First-principles data

formula; space group; case; method; remark; binding energy of a single interstitial Cu atom [eV]
Mg₂Ti₃Se₈; P2₁3; Cuᵢ; r²SCAN; may include the filling of a band; 0.00
Mg₂Sc₇InTiTe₁₄Se₂; R3m; Cuᵢ; r²SCAN+rVV10; in a cell of 27 atoms, may include the filling of a band; -0.02
rocksalt MgS; -; Cuᵢ; r²SCAN; may include the filling of a band; -3.48